Computed values

orthorhombic LiGa$_6$Si (space group Cmc2$_1$)
functional: r2SCAN's bands fitted to HSE06's (with spin-orbit coupling)
input bandgap (HSE06+SOC): 1.27 eV

rhombohedral Bi$_2$Nb$_3$Te$_5$ (space group R3m)
functional: r2SCAN's bands fitted to HSE06's (with spin-orbit coupling)
input bandgap (HSE06+SOC): 0.76 eV

orthorhombic LiCuAs$_2$ (space group Pna2$_1$), temperature: 900, bands: hse06, carriers: electrons, doping: 19
functional: r2SCAN's bands fitted to HSE06's (with spin-orbit coupling)
input bandgap (HSE06+SOC): 0.82 eV

monoclinic CuAgP$_4$ (space group P2$_1$/c), temperature: 600, bands: hse06, carriers: holes, doping: 19
functional: r2SCAN's bands fitted to HSE06's (with spin-orbit coupling)
input bandgap (HSE06+SOC): 1.35 eV

marcasite-type osmium diantimonide, temperature: 300, bands: hse06, carriers: electrons, doping: 19
functional: r2SCAN's bands fitted to HSE06's (with spin-orbit coupling)
input bandgap (HSE06+SOC): 0.92 eV

cubic NaBiTeSe (space group F$\bar{4}$3m)
functional: r2SCAN's bands fitted to HSE06's (with spin-orbit coupling)
input bandgap (HSE06+SOC): 1.14 eV

Cu3VSe4 (space group P-43m), temperature: 300, bands: hse06, carriers: electrons, doping: 19
functional: r2SCAN's bands fitted to HSE06's (with spin-orbit coupling)
input bandgap (HSE06+SOC): 1.69 eV

CdSb2I2 (space group R-3m), temperature: 900, bands: hse06, carriers: electrons, doping: 19
functional: r2SCAN's bands fitted to HSE06's (with spin-orbit coupling)
input bandgap (HSE06+SOC): 1.07 eV

HgCd3Sb3As2P3 (space group P21), temperature: 600, bands: hse06, carriers: electrons, doping: 19
functional: r2SCAN's bands fitted to HSE06's (with spin-orbit coupling)
input bandgap (HSE06+SOC): 1.10 eV

InGeSe (space group R-3m)
functional: r2SCAN's bands fitted to HSE06's (with spin-orbit coupling)
input bandgap (HSE06+SOC): 0.72 eV

Cu3AuO2 (space group R-3m), temperature: 600, bands: hse06, carriers: holes, doping: 19
functional: r2SCAN's bands fitted to HSE06's (with spin-orbit coupling)
input bandgap (HSE06+SOC): 1.71 eV

chalcopyrite BeGeAs$_2$
functional: r2SCAN's bands fitted to HSE06's (with spin-orbit coupling)
input bandgap (HSE06+SOC): 1.19 eV

trigonal In$_2$SnSe$_4$ (space group P$\bar{3}$m1), temperature: 600, bands: hse06, carriers: holes, doping: 19
functional: r2SCAN's bands fitted to HSE06's (with spin-orbit coupling)
input bandgap (HSE06+SOC): 0.38 eV

CsCu2NbTe4 (space group C2), temperature: 300, bands: hse06, carriers: electrons, doping: 19
functional: r2SCAN's bands fitted to HSE06's (with spin-orbit coupling)
input bandgap (HSE06+SOC): 1.57 eV

monoclinic CuAuSiTe$_3$ (space group Cc), temperature: 600, bands: hse06, carriers: electrons, doping: 19
functional: r2SCAN's bands fitted to HSE06's (with spin-orbit coupling)
input bandgap (HSE06+SOC): 0.63 eV

CdSb2 (space group Pna21)
functional: r2SCAN's bands fitted to HSE06's (with spin-orbit coupling)
input bandgap (HSE06+SOC): 1.17 eV